Computed values

reaction MoCp2* + H* → Mo(Cp)* + CpH* on Si-terminated tetragonal MoSi2(112) by harmonic transition-state theory on RPBE//rev-vdW-DF2 (remark: the surface itself rearranges; the saddle is only one stage's, and another may be higher; DFT didn't follow the whole path) → log10 k_fwd (s⁻¹ per site, unit coverages) at 200 °C -1.3, log10 k_fwd (s⁻¹ per site, unit coverages) at 300 °C 1.1, log10 k_fwd (s⁻¹ per site, unit coverages) at 400 °C 2.8, log10 of the reverse rate constant in s⁻¹ at 300 °C, per site at unit coverages -17.2
bixbyite In2O3 (Ia-3), copper replacing indium, charge 0, spin 1, on the In site with 6 O at a mean 2.18 Å, about S6 symmetry, nucleus: In with 6 O at 2.13 to 2.22 Å, 3.3 Å from the atom with the most spin, mean of 6 alike by DD-PBE0 on HSE06 geometries → ¹¹⁵In nuclear quadrupole coupling constant 120 MHz, spin-up minus spin-down electron count in the atom's Voronoi cell -0.002 electrons
AlH2Cl_ads → AlH2_ads + Cl_ads on aluminum-terminated theta-phase CuAl2(001) by harmonic transition-state theory on RPBE//rev-vdW-DF2 → base-10 logarithm of the forward reaction rate constant in s⁻¹ at 200 °C 10.2, base-10 logarithm of the forward reaction rate constant in s⁻¹ at 300 °C 10.7, base-10 logarithm of the forward reaction rate constant in s⁻¹ at 400 °C 11.0, log10 of the reverse rate constant in s⁻¹ at 300 °C, per site at unit coverages 10.6, log10 of the reaction probability per gas-surface collision at 300 °C 0.0
TiI3* on TiSi2(131) (C54 phase, Si/Ti termination, cell with a < b < c) by RPBE//rev-vdW-DF2 (remark: the same calculation in rev-vdW-DF2 missed its lab check on binding energies) → Gibbs free energy change on adsorption (harmonic) at 200 °C and 10 Pa -1.48 eV, Gibbs free energy change on adsorption (harmonic) at 300 °C and 10 Pa -1.18 eV, Gibbs free energy change on adsorption (harmonic) at 400 °C and 10 Pa -0.89 eV
gaseous Zn(NHMe)2, name: bis(methylamido)zinc by CCSD(T)//ωB97X-D3(BJ) (remark: not checked against measurements) → vertical ionisation energy (VIE) 8.26 eV, first adiabatic ionization energy 7.95 eV
amorphous Al2O3 with 7.2 OH per nm², Hf atom (in Cl3Hf; bonded to 3 Cl, and to 3 O of the surface) of the adsorbed product of the step O-H* + HfCl4 → O-HfCl3* + HCl, coverage 0.90 per nm² by PBEsol ΔSCF on r²SCAN+rVV10 geometries (remark: its lab check passed, but had no case like this; one small patch, and a learned potential made the glass; the surface is metastable, as it has a lower form; its calibration, in a metal, may not carry over; the product may have lower forms; less sure for a transition metal in a compound) → BE(Hf 4f7/2) relative to E_vac of the surface prior to adsorption (single-line experimental calibration) 21.77 eV
O-precovered Ru(0001) (0.25 ML, hcp sites, 2×2), N atom (in C6H14NSi; bonded to 2 C and Si) of reacted SiH3(NiPr2) (split into C6H14NSi (on O and Ru) and 3 × H (on Ru)), coverage 0.99 per nm² by r²SCAN on r²SCAN+rVV10 geometries (remark: other products may be lower) → ground-state Bader charge of N -1.54 e, Bader charge of N with the core hole (hole charge included) -1.33 e, gain in QTAIM electron population of the adsorbate due to the core hole (exaggerates the charge transfer) 0.57
hydroxylated bixbyite Y2O3(111), with 3.1 bridging OH per nm², after replacing 3.1 OH per nm² by Cl, 1.94 nm² cell by r²SCAN+rVV10 → average Bader charge, before surface modification, on surface Y atoms that receive 1 added Cl 2.22 e, mean atoms-in-molecules (AIM) Bader charge after the modification for surface Y having 1 added Cl in its coordination shell 2.21 e, dbb(Y–O), mean over intact back bonds, before modification, surface Y bonded to 1 added Cl 2.277 Å, mean d(Y–O) of intact back bonds, post-modification, surface Y with 1 added Cl 2.268 Å
(OH + H)/Si(100)-(2×1) (one pair per dimer, all OH on one side of the row), Cl atom (in ClMoO2; bonded to Mo) of the adsorbed product of the step O-H* + MoO2Cl2 → O-MoO2Cl* + HCl, coverage 0.85 per nm² by r²SCAN ΔSCF on r²SCAN+rVV10 geometries (remark: not checked against measurements; the product may have lower forms) → initial-state component of the Cl 2p3/2 binding energy shift with respect to Cl bound to Mo in gaseous MoO2Cl2 -1.05 eV
SiH3SiH2 adsorbed on Ir(111) with an F precoverage of 13.6 nm⁻², 1.03 nm² cell by optB88-vdW//rev-vdW-DF2 (remark: the same calculation in rev-vdW-DF2 missed its lab check on clean surfaces) → formation energy ΔEf with respect to gaseous SiH4 and H2 -2.18 eV
AlClI2* → AlClI* + I* on Al/Ir-terminated IrAl(110) by r²SCAN+rVV10//rev-vdW-DF2 (remark: the same calculation in rev-vdW-DF2 missed its lab check) → energy barrier for the surface reaction from the adsorbed initial state 0.01 eV, transition-state energy relative to the gas-phase reactant -3.55 eV
Ni + Mo system (two neutral atoms in free space), lowest electronic state found, classical scattering by the repulsive part of the potential, Ni striking Mo at rest, by laboratory energy by scalar-relativistic r²SCAN (remark: not checked against measurements) → Sn at 161 eV 281 eV Å², Sn at 484 eV 543 eV Å², Sn at 1612 eV 1040 eV Å², Sn at 4835 eV 1680 eV Å²